First-principles data

## sapphire (Al2O3), Zr_Al, neutral, 1 unpaired electron, 1e20 defects/cm³, averaged over directions
PBEsol (partly with r2SCAN force constants) + T-matrix and Boltzmann transport results
remark: the same calculation in r2SCAN missed its lab check; leaves out scattering by the defect's spin or reorientation; sensitive to a small gap between the defect's levels
lattice thermal conductivity κL at 200 K: 39.6 W/m·K
lattice thermal conductivity κL at 400 K: 19.2 W/m·K
lattice thermal conductivity κL at 600 K: 13.3 W/m·K

## 4H-SiC, nearest-neighbor Cl_C–Be_Si pair, in its lowest form at each charge
DD-r2SCAN results
remark: not checked against measurements
lowest eigenvalue of the elastic dipole tensor in charge state 0 (positive for lattice expansion): 11.0 eV
median of the three elastic dipole tensor eigenvalues for the defect with charge 0 (positive when the crystal tends to expand): 11.3 eV
maximum eigenvalue of the elastic dipole tensor Pij for q = 0 (positive = expansive): 13.9 eV

## V_O near the GeO2/Ge(110) interface, 4.4 Å into the amorphous GeO2 from interface 1, at a site bonded to 2 Ge
HISS results
remark: one site in one model; the same calculation in HSE06 missed its lab check
effective correlation energy U (negative for negative-U behavior), charge state +1: -1.20 eV

## bond-breaking attack of HF with H3O⁺ on the Si–Si bond of the Si model cluster Si(SiH3)3-SiH3 in water, 3 further explicit waters, etchant at 1 mol/L, its parts already together, direct path with no adduct
PBE0-D3(BJ)/SMD//B3LYP-D4 results
remark: this method missed its lab check
effective activation Gibbs energy at 25 °C (maximum rise above the lowest preceding minimum, reactants included): 178.2 kJ mol⁻¹
log10 of the reaction rate per bond in 1/s from the Eyring equation at 25 °C with the preassociated etchant complex at 1 M: -18.4

## β-Si3N4 [P63/m, no. 176], nearest-neighbor Si_N–O_N pair, charge -1, spin 1/2, on the N site with 3 Si at a mean 1.74 Å and the N site with 3 Si at a mean 1.74 Å, about C1 symmetry, nucleus: Si with 3 N at 1.75 to 1.78 Å, with the most spin
DD-PBE0 on HSE06 geometries results
Voronoi spin population of the atom: 0.411 electrons

## a free-standing (111) film of 6 cation layers cut from polar orthorhombic (Pca21) HfO2, polar axis c, with 1 × (OH⁻ added on the positive face and H⁺ added on the negative face), doped with 2 Al for Hf and 1 O vacancy per 45 Å² cell, dopants in the middle layers
r2SCAN+rVV10 results
remark: not checked against measurements; the doped film is only metastable
energy of solution with corundum consumed and monoclinic HfO2 released: 1.473 eV per Al

## Ta substituting for Hf paired with N substituting for O at the 180° DW on (100) in polar o-HfO2 (Pca21), with the tetragonal pattern reversed and the polar layers in register, charge 0, defect at (0, 0, 0) and (0.25, -0.25, 0.25) of the non-polar parent's cell, 3-fold O site, one defect per 51 Å² of wall
r2SCAN+rVV10 results
remark: not checked against measurements
absolute difference in defect energy between the two domains: 0.000 eV

## clean Ir(111), band of the wag of CH2 bonded to C and Ir (one mode per cell) at the reacting site after the step Pt(MeCp)Me3 → C9H15Pt* + H* (Pt(MeCp)Me3 dissociates at a C-H bond of the ring's methyl), 1.0 nm² cell
r2SCAN+rVV10 results
remark: such values missed their lab check in r2SCAN+rVV10; the product may have lower forms
harmonic wavenumber: 1009 cm^-1
harmonic frequency with H replaced by D: 793 cm^-1